With r²SCAN+SOC, we obtain for electrons in Ag₂Te₄O₁₁ (space group No. 2) a highest power factor over relaxation time (300 K) of 7.8 ×10¹⁰ W/(m K² s), a highest power factor over relaxation time (600 K) of 13 ×10¹⁰ W/(m K² s) and a highest power factor over relaxation time (900 K) of 14 ×10¹⁰ W/(m K² s).

Calculations on electrons in Sr₂GeTe₂S₂ (space group No. 11) with r²SCAN+SOC (remark: The undoped crystal's own electrons and holes change the coefficient by 10 μV/K or more up to 10¹⁹ per cm³ at 900 K, and the second set's often at heavier doping and lower temperature too. Those values hang on the gap, and on giving electrons and holes the same relaxation time. r2SCAN usually makes a gap too narrow. HSE06 gives these bands a gap of 0.99 eV) yield a highest power factor over relaxation time (with a coefficient of at least 100 microvolt per K, 300 K) of 5.2 ×10¹⁰ W/(m K² s), a highest power factor over relaxation time (with a coefficient of at least 100 microvolt per K, 600 K) of 15 ×10¹⁰ W/(m K² s) and a highest power factor over relaxation time (with a coefficient of at least 100 microvolt per K, 900 K) of 34 ×10¹⁰ W/(m K² s).